Simulation summary

## TiRuO4 [P-421m]
SevenNet-0 (machine-learned potential) results
elastic constant C44: 70.16 GPa

## Au2S3I [R-3m]
SevenNet-l3i5 (machine-learned potential) results
elastic constant C44: 4.77 GPa

## wurtzite AlN
PET-OMAD-S (machine-learned potential) results
elastic constant C44: 104.1 GPa
Poisson's ratio (Hill average): 0.248
Vickers hardness (empirical estimate): 17.68 GPa
longitudinal speed of sound in a polycrystal: 10.36 km/s
transverse speed of sound in a polycrystal: 6.000 km/s
elastic Debye temperature: 906.4 K
expt.: C44 = 120 GPa (wurtzite, 300 K), Poisson's ratio = 0.24 (ceramic, substrate material), Knoop hardness = 11.8 GPa (ceramic), longitudinal speed of sound = 10800 m/s, transverse speed of sound = 6280 m/s, or 6.28 km/s (ceramic), Debye temperature = 970 K (300 K)

## Cs1 N3 [P4/mmm]
LDA results
elastic constant C44: -0.34 GPa